Calculated properties

Fr2Rb3H5 (C2/m) by r²SCAN+rVV10 -> volume 29.2 Å³ per atom
ZrV4B2 (Cmmm) by r²SCAN -> volume 12.2 Å³ per atom
YMnF7 (P21/c) by r²SCAN+U -> volume 13.0 Å³ per atom
MgCr2O6 (C2/m) by r²SCAN+U -> volume 12.5 Å³ per atom
La2Nb2O5S2 (I4/mmm) by r²SCAN -> volume 17.2 Å³ per atom
La2NiIr (P21/m) by r²SCAN -> volume 23.4 Å³ per atom
Ni2PdAsTe (P21/m) by r²SCAN -> volume 16.8 Å³ per atom
GaNb2S4 (Imm2) by r²SCAN -> volume 20.8 Å³ per atom
NdFeSi (P4/nmm) by r²SCAN -> volume 19.7 Å³ per atom
C8H17Cl4N3O4Sn (Ima2) by r²SCAN+rVV10 -> volume 10.9 Å³ per atom
MgRh2In2 (Imma) by r²SCAN -> volume 18.8 Å³ per atom
Sc2Si (Pnma) by r²SCAN -> volume 20.4 Å³ per atom